Within ωB97M-V/SMD//B3LYP-D4, the aqueous cleavage of the Ge-Si bond of GeH(OH)2-SiH3 (a cluster model of SiGe) by OH⁻ (3 further explicit waters, etchant at 1 mol/L, associative path) (remark: this method missed its lab check; ωB97M-V's barriers for Ge and SiGe are far above those from measured etch rates) is found to have a ΔG‡ component at 25 °C from the electronic energy in vacuum of -87.9 kJ mol⁻¹, an implicit solvation contribution to the free energy barrier at 25 °C of 98.4 kJ mol⁻¹, a ΔZPE‡ at 25 °C of 13.3 kJ mol⁻¹, a thermal enthalpy contribution to ΔG‡ at 25 °C of -2.6 kJ mol⁻¹ and a −TΔ‡S (25 °C) of 57.9 kJ mol⁻¹.

Within ωB97M-V/SMD//B3LYP-D4, the aqueous cleavage of the Si-C bond of Si(OH)3-CH(SiH3)2 (a cluster model of SiC or SiCO) by acid hydrolysis with H3O⁺ (3 further explicit waters, etchant at 1 mol/L, dissociative path) (remark: this method missed its lab check; probably too high, as the hydronium must stay beside the bond) is found to have a ΔG‡ component at 25 °C from the electronic energy in vacuum of 58.2 kJ mol⁻¹, an implicit solvation contribution to the free energy barrier at 25 °C of 52.8 kJ mol⁻¹, a ΔZPE‡ at 25 °C of 5.4 kJ mol⁻¹, a thermal enthalpy contribution to ΔG‡ at 25 °C of -6.0 kJ mol⁻¹ and a −TΔ‡S (25 °C) of 67.7 kJ mol⁻¹.

the cleavage of the Si–Ge bond by aqueous OH⁻ in the SiH(GeH3)(OH)-GeH3 cluster model of SiGe (3 further explicit waters, etchant at 1 mol/L, associative path) was studied in ωB97M-V/SMD//B3LYP-D4 (remark: this method missed its lab check; ωB97M-V's barriers for Ge and SiGe are far above those from measured etch rates), where its ΔG‡ component at 25 °C from the electronic energy in vacuum equals 33.7 kJ mol⁻¹, its implicit solvation contribution to the free energy barrier at 25 °C equals 9.8 kJ mol⁻¹, its ΔZPE‡ at 25 °C equals -0.3 kJ mol⁻¹, its thermal enthalpy contribution to ΔG‡ at 25 °C equals -4.6 kJ mol⁻¹ and its −TΔ‡S (25 °C) equals 13.2 kJ mol⁻¹.

Within ωB97M-V/SMD//B3LYP-D4, hydrolysis of the Zr–O bond in the ZrO2 cluster model Zr(OH)3-OZr(OH)3 by H2O in aqueous solution (3 further explicit waters, in pure water, hydrolysis) (remark: this method missed its lab check; the metal has fewer neighbors than in many solids, so may react far more easily than its film; the metal may hold too few waters; ωB97M-V's barriers on metals are below measured ones; forms with a further bridge, which can be much lower, were left out) is found to have a ΔG‡ component at 25 °C from the electronic energy in vacuum of 16.6 kJ mol⁻¹, an implicit solvation contribution to the free energy barrier at 25 °C of 32.5 kJ mol⁻¹, a ΔZPE‡ at 25 °C of 2.0 kJ mol⁻¹, a thermal enthalpy contribution to ΔG‡ at 25 °C of -4.4 kJ mol⁻¹ and a −TΔ‡S (25 °C) of 7.8 kJ mol⁻¹.